compound & symmetry & system & functional & result \\
\hline
orthorhombic ordered Hf$_{0.5}$Zr$_{0.5}$O$_2$ & Cmmm & +1.5% (100) biaxial strain, out-of-plane dimension fixed & hybrid DFT (HSE06) & computed direct band gap 5.102 eV \\
CsNbF6 & R-3m & - & DFT-PBEsol & minimum optical phonon frequency ω$_{min}$ at the Γ point (imaginary modes negative) -44.82 cm^-1; average electronic part of the relative permittivity 2.142; mean long-wavelength refractive index 1.464; birefringence (n$_e$ − n$_o$) 0.008 \\
monoclinic PtNb$_2$Ta$_2$ & Cm & ε = +3.6% along [010], all other strain components zero & r²SCAN+SOC & computed band-gap energy 0.00 eV \\
cubic ordered Hf$_{0.5}$Zr$_{0.5}$Ni$_2$ & F$\bar{4}$3m & - & DFT-PBEsol & atomic volume 13.4 Å3/atom \\